When a surface Hf atom (bonded to 6 O; 0.8 Å below the adsorbate-free surface's top heavy atom) beside intact adsorbed BF3 on bare monoclinic HfO2(001) (coverage 0.95 per nm²) is calculated with HSE06 ΔSCF on r²SCAN+rVV10 geometries (remark: its lab check passed, but had no case like this; the surface is metastable, as it has a lower form; partly dissociated, with a bond stretched by over 18%; its calibration, in a metal, may not carry over; at best metastable, as a reacted form is lower; a bond of the surface opens; less sure for a transition metal in a compound), the binding energy Eb of the hafnium 4f7/2 level with respect to the vacuum level of the surface without adsorbates (calibrated to one measured line) is 22.18 eV.